* P21/c monoclinic phase of HfO2 with Al dopants at 6.25% of cation sites and charge-neutralizing O vacancies at 1.56% of sites, clamped to the polar phase's (111) plane at +1% biaxial strain, in its own lowest orientation, one quasi-random Hf30Al2O63 cell: r2SCAN (remark: not checked against measurements; the monoclinic phase is strongly distorted) energy referenced to the polar Pca21 film 9.5 meV per formula unit
* reaction Rh(cod)* + O* → Rh(cyclo[CH2CH2CHCHCH2CHCHCH])* + OH* on Rh(111), cod: 1,5-cyclooctadiene: optB88-vdW//rev-vdW-DF2 (remark: this method puts whole depositions too far uphill) reaction energy with each species adsorbed separately 0.44 eV
* bare Ru(0001) slab, reaction Ru(dmpd)2 → C14H21Ru* + H* (by C-H scission; Ru(dmpd)2 = bis(2,4-dimethylpentadienyl)ruthenium) at a full inhibitor layer of (dimethylamino)trimethylsilane (bound by SiMe3(NMe2) → SiC5H14N* + ½ H2; 1.9 per nm²), 1.57 nm² cell: r2SCAN+rVV10 (remark: not checked against measurements; the inhibitors move aside, over an unknown barrier) final-state energy with products adsorbed, relative to reactants at infinite separation -0.12 eV
* the reactant complex of the gas-phase reaction HfCpCl3 + cyclo[NHSiH2NHSiH2] → Hf(NHSiH2NHSiH2(cyclo[CHCHCHCHCH]))Cl3, singlet; second reactant: a molecular model of a silazane ring of two Si; surface modeled: silicon nitride: PBE0-D3(BJ)//ωB97X-D3(BJ) (remark: not checked against measurements; a structure keeps a stray imaginary mode) H − H(separated reactants) at 298 K -58.1 kJ/mol
* non-crystalline InGaZnO4, O atom (bonded to 1 Ga and 3 Zn; 3.45 Å from the defect) at interstitial H (charge +1; as a hydroxyl; nearest metals Ga at 2.5 Å, Zn at 2.5 Å, Zn at 2.5 Å, Zn at 2.6 Å and Ga at 3.0 Å): r2SCAN (remark: such values missed their lab check; a learned potential made the glass) NQCC C_Q for ¹⁷O -2.59 MHz, η (EFG) 0.16
* α-cristobalite SiO2(101) with single silanols (one OH per surface Si) at 4.9 per nm², reaction O-SiH(NMe2)2* + OH → O-Si(NMe2)2(OH)* + H (ligand's substitution by a radical; following O-H* + SiH(NMe2)3 → O-SiH(NMe2)2* + HNMe2; the grafted Si is bonded to one O of the surface), 1.63 nm² cell: ωB97M-V//r2SCAN+rVV10 (remark: not checked against measurements; a higher saddle may lie on the way; depends on whether the radical takes a hydrogen bond) apparent barrier referenced to separated reactants -1.49 eV, reverse activation energy from the adsorbed products 0.12 eV, overall barrier height, largest energy difference between any state and a later, higher one, counting desorption 0.00 eV
* AlN in P63mc, recoiling N atom, wurtzite structure, bonded to 4 Al, 192-atom cell at 0 K, kicked along [0.45 -1 0.55 0.56], 32° from pointing at a bonded neighbour, on a line that passes 1.0 Å from the Al atom 1.6 Å ahead, one trajectory after a recoil of 22.6 eV: r2SCAN molecular dynamics potential energy relative to the perfect crystal at 2.55 fs 2.59 eV, potential energy relative to the perfect crystal at 3.84 fs 5.93 eV, potential energy relative to the perfect crystal at 5.17 fs 9.31 eV, potential energy relative to the perfect crystal at 8.28 fs 9.01 eV, potential energy relative to the perfect crystal at 12.12 fs 10.65 eV, potential energy relative to the perfect crystal at 17.6 fs 14.17 eV
* CH3N(ads) → CH2N(ads) + H(ads) on Si-terminated TaSi2(10-12): harmonic transition-state theory on r2SCAN+rVV10//rev-vdW-DF2 (remark: the same calculation in rev-vdW-DF2 missed its lab check on barriers; the surface itself rearranges) log10(k1/s⁻¹), forward step, T = 200 °C 3.2, log10(k1/s⁻¹), forward step, T = 300 °C 4.9, log10(k1/s⁻¹), forward step, T = 400 °C 6.1, log10 of the reverse rate coefficient in s⁻¹ per surface site at 300 °C, for unit coverages of the reacting species 7.1